First-principles data

## Nb2 Ni6 Ta5 in R3̄m
r2SCAN results
atomic volume: 14.3 Å³/atom

## Ta5 W4 Zn1 in P4/mmm
r2SCAN results
atomic volume: 16.6 Å³/atom

## Al3 Ni1 Rh2 in P4/mmm
r2SCAN results
atomic volume: 12.8 Å³/atom

## Cs1 Cu1 Na2 S2 in I4/mmm
r²SCAN+rVV10 results
atomic volume: 27.2 Å³/atom

## Al1 Ni1 Y1 in Pnma
r2SCAN results
atomic volume: 18.0 Å³/atom

## S1 Si2 Te1 Zr2 in P4mm
r2SCAN results
atomic volume: 19.9 Å³/atom

## KLi2TiCl6 in P-1
r²SCAN+U+rVV10 results
atomic volume: 24.8 Å³/atom

## As1 Cs2 K1 O4 in P2₁/m
r2SCAN results
atomic volume: 21.7 Å³/atom

## Ga1 Ge1 Sr1 in Imm2
r2SCAN results
atomic volume: 24.9 Å³/atom

## Ca4 Sr5 in I4/mmm
r2SCAN results
atomic volume: 50.3 Å³/atom

## Al1 La6 Te5 in C2/m
r²SCAN+rVV10 results
atomic volume: 33.9 Å³/atom

## Bi1 Ca1 I6 Rb1 in P312
r²SCAN+rVV10 results
atomic volume: 46.8 Å³/atom

## CeCrF5 in C2/c
r²SCAN+U results
atomic volume: 16.9 Å³/atom

## Al2 Ga4 Zn3 in P3m1
r2SCAN results
atomic volume: 16.5 Å³/atom

## ScMgCu4Al2 in P4/mmm
r2SCAN results
atomic volume: 14.3 Å³/atom

## Ag1 Ge4 Sr2 Zn3 in P4̄m2
r2SCAN results
atomic volume: 20.6 Å³/atom